Calculated properties

Compound	Space group	System	Theory	Remark	Result
O$_8$Ti$_2$VW	P2/m	-	DFT (PBEsol)	-	formation energy per atom -2.68 eV per atom
Co$_5$MnTl$_6$	Cmmm	+2% biaxial strain in the (001) plane, other dimensions held	DFT (r2SCAN)	-	density of states N(E) averaged over approximately E$_F$ ± 0.4 eV 0.639 states/eV per atom; spin polarisation of the electronic states near the Fermi level -46.47 %; maximum spin magnetic moment on a single atom 4.194 Bohr magnetons
CrCu$_3$	Pm$\bar{3}$m	on the lattice of CrIr3	BLYP	-	magnetization M 1.07 Bohr magnetons per atom
AsP$_3$Sb$_4$Y$_8$	I4/mmm	-	DFT (r2SCAN)	-	formation energy per atom -1.55 eV per atom
AlMg$_2$O$_6$V	R3	-	SevenNet-l3i5 (machine-learned potential)	-	C$_{44}$ 59.72 GPa; Voigt-Reuss-Hill Poisson ratio ν$_{VRH}$ 0.299; polycrystalline longitudinal elastic wave velocity v$_l$ 8.219 km s⁻¹; isotropic aggregate V$_S$ 4.401 km s⁻¹; Θ$_D$ (elastic) 678.5 K
S$_{10}$Sn$_3$Ta$_2$	P$\bar{3}$m1	-	rev-vdW-DF2	-	theoretical band gap 0.00 eV
RuRh4Ni5	P3m1	+2.25% biaxial strain in the (0001) plane	DFT (r2SCAN)	doubtful	magnetization M 0.57 Bohr magnetons per atom
MoWSi4	P4/nmm	-1% biaxial strain in the (001) plane	SevenNet-l3i5 (machine-learned potential)	-	average volume per atom 13.4 Å³/atom